Computed values

Ru, interstitial N (N_i) diffusion, path: the lowest for long-range travel along one line by DFT-PBEsol => activation barrier for hopping 1.07 eV
Si2N2O [#36], interstitial H (H_i) diffusion, path: the lowest for long-range travel along one line, charge +1 by DFT-PBEsol (remark: not checked against measurements) => activation barrier for hopping 1.37 eV
Os2Al3 [#139], V_Os-V_Al divacancy by DFT-PBEsol (remark: the same calculation in r2SCAN missed its lab check on diffusion in compounds; a lower path may exist; uses lower magnetic states in which it wasn't relaxed) => in-plane migration energy Em (⊥ c) 1.58 eV, Ea for diffusion in the a–b plane, formation energy included, stoichiometric material at 300 °C 4.95 eV, migration energy Em (∥ c) 3.80 eV, c-axis diffusion activation energy Q, E_f + Em, stoichiometric composition at 300 °C 7.17 eV
diffusion of the Si self-interstitial along the coincidence interface of C54 TiSi2(001) with Ru(0001), matched at 1:3 surface cells, rotated by 29.9°, Ru strained by 2% and 1.4%, with a the shortest axis and c the longest by DFT-PBEsol (remark: the same calculation in r2SCAN missed its lab check; an idealized interface) => activation energy for migration along [110] 0.13 eV, migration energy in the plane, orthogonal to [110] 0.13 eV, excess migration barrier over bulk for the easiest direction 0.03 eV, migration barrier in the easiest direction minus the bulk's, plus the segregation energy -0.33 eV
the Hf adatom on Al-terminated D022 Al3Hf(112), top atoms shifted to the lowest form found in the cut's own cell by RPBE (remark: the same calculation in r2SCAN missed its lab check on pure metals' adatoms; its lowest form is Hf on Al's site plus Al adatom; a lower path may exist; no saddle was resolved above the path's highest minimum; the saddle point is unconfirmed; uses lower magnetic states in which it wasn't relaxed) => Em (∥ [11-1]) 1.67 eV, Q∥ (E_f + Em) for diffusion parallel to [11-1], stoichiometric crystal at 300 °C 3.13 eV, saddle-point energy for migration along [11-1] relative to the path's lowest metastable state 0.66 eV, migration energy barrier transverse to [11-1] 1.52 eV, activation energy for diffusion perpendicular to [11-1] (formation + migration), stoichiometric crystal at 300 °C 2.98 eV, ΔE_mig (⊥ [11-1], relative to lowest metastable state on path) 0.46 eV
the Al vacancy on Al/Ru-terminated Os2Al3-type Ru2Al3(112), ideal cut, lowest-energy termination by DFT-r2SCAN (remark: this method missed its lab check on pure metals' adatoms; this ideal face wouldn't be stable in equilibrium; uses lower magnetic states in which it wasn't relaxed) => Em (∥ [-110]) 1.13 eV, Q∥ (E_f + Em) for diffusion parallel to [-110], stoichiometric crystal at 300 °C 2.14 eV, saddle-point energy for migration along [-110] relative to the path's lowest metastable state 0.39 eV, migration energy barrier transverse to [-110] 2.13 eV, activation energy for diffusion perpendicular to [-110] (formation + migration), stoichiometric crystal at 300 °C 3.14 eV
rock-salt ZrN [#225], vacancy-assisted diffusion of substitutional P on N sites, path: the lowest for long-range travel by RPBE (remark: not checked against measurements) => activation barrier for hopping 3.66 eV, migration volume (positive if pressure raises the barrier) 4.3 Å^3, lowest slope of migration energy vs. tensile biaxial strain in the (001) plane among hop orientations -367 meV/%, strain derivative of the migration barrier for biaxial strain in the (001) plane (tensile positive), maximum over orientations 34 meV/%, min. dE_m/dε over orientations (uniaxial stress ∥ [100], tensile ε > 0) -151 meV/%, max. dE_m/dε over orientations (uniaxial stress ∥ [100], tensile ε > 0) 178 meV/%
NbC [#225], vacancy-assisted Ru migration, substituting for Nb, as a complex with a vacant Nb site by PBEsol on r2SCAN geometries (remark: not checked against measurements; the ideal crystal is unstable in this method; activation energies built on it missed their lab check) => migration barrier in all three dimensions 4.55 eV, highest saddle-point energy for solute jumps, relative to the most stable solute–vacancy pair 3.03 eV
ZnO, vacancy-assisted diffusion of substitutional Ga on Zn sites, path: the lowest for long-range travel within one plane, charge -1 by DFT-r2SCAN (remark: not checked against measurements) => activation barrier for hopping 1.50 eV
rutile GeO2, interstitial Na (Na_i) diffusion, path: the lowest for long-range travel along one line, charge +1 by DFT-HSE06 (remark: not checked against measurements) => activation barrier for hopping 0.23 eV, migration volume (positive if pressure raises the barrier) 0.8 Å^3, strain derivative of the migration barrier for biaxial strain in the (001) plane (tensile positive) -38 meV/%, strain coefficient of the migration energy under uniaxial tension along [100] -11 meV/%
single Si vacancy at the Si-terminated (10-12) surface of C40 VSi2, bulk-truncated surface, most stable termination by RPBE (remark: the same calculation in r2SCAN missed its lab check on pure metals' adatoms; uses lower magnetic states in which it wasn't relaxed; this ideal face wouldn't be stable in equilibrium) => Em (∥ [010]) 0.55 eV, Q∥ (E_f + Em) for diffusion parallel to [010], stoichiometric crystal at 300 °C 1.22 eV, migration energy barrier transverse to [010] 1.34 eV, activation energy for diffusion perpendicular to [010] (formation + migration), stoichiometric crystal at 300 °C 2.01 eV
AlAs, interstitial P (P_i) diffusion, path: the lowest for long-range travel, charge +1 by DFT-r2SCAN (remark: not checked against measurements) => activation barrier for hopping 0.63 eV
TiAlN2 [#141], interstitial Co (Co_i) diffusion, alloy with an ordered atomic arrangement by DFT-r2SCAN (remark: not checked against measurements) => Em along [100] 1.18 eV, migration barrier in all three dimensions 1.40 eV, dissolution energy of Co at the rate-limiting saddle point (reference: bulk cobalt) 7.60 eV
GaN, interstitial Sn (Sn_i) diffusion, path: the lowest for long-range travel within one plane, charge +2 by DFT-PBEsol (remark: not checked against measurements) => activation barrier for hopping 1.16 eV
Ti5Si3 [#193], vacancy-assisted Pt migration, substituting for Ti, as a complex with a vacant Ti site by RPBE on r2SCAN geometries (remark: not checked against measurements; a lower electronic state may exist; activation energies built on it missed their lab check) => Em along [001] 2.66 eV, upper bound on the migration barrier for three-dimensional diffusion 2.74 eV, highest saddle-point energy for solute jumps, relative to the most stable solute–vacancy pair 2.00 eV
diffusion of the interstitial O along the Σ5 (310)[001] symmetric tilt grain boundary in CsCl-type RuAl by DFT-PBEsol (remark: not checked against measurements) => activation energy for migration along [001] 0.65 eV, activation energy for migration along [1-30] 2.59 eV, excess migration barrier over bulk for the easiest direction -0.73 eV, migration barrier in the easiest direction minus the bulk's, plus the segregation energy -2.48 eV